Calculated properties

According to DFT (r2SCAN), hexagonal Am (No. 194) has a magnitude of the Am spin magnetic moment with spin-orbit coupling of 6.75 μ_B.
According to r²SCAN+rVV10, monoclinic C16H16N2O2S2 (No. 15) has a minimum carbon–hydrogen bond distance d_min of 1.08 angstrom, a minimum carbon–oxygen bond distance d_min of 1.21 angstrom, a minimum carbon–nitrogen bond distance d_min of 1.35 angstrom, a nearest-neighbour spacing d(C–C) of 1.39 angstrom and a minimum carbon–sulfur bond distance d_min of 1.84 angstrom.
According to DFT (r2SCAN), GdPb3 (Pm-3m) has an interband contribution to ε_2 at 0.5 eV of 77, an interband contribution to ε_2 at 0.75 eV of 48, an interband contribution to ε_2 at 1 eV of 40, an interband contribution to ε_2 at 1.25 eV of 50, an interband contribution to ε_2 at 1.5 eV of 35 and an interband contribution to ε_2 at 2 eV of 20.
At the DFT (r2SCAN) level, trigonal CNS2Zr4 (No. 164) shows a real part of the dielectric function at 633 nm of -3.1 and an imaginary part of the dielectric constant at a wavelength of 633 nm of 14.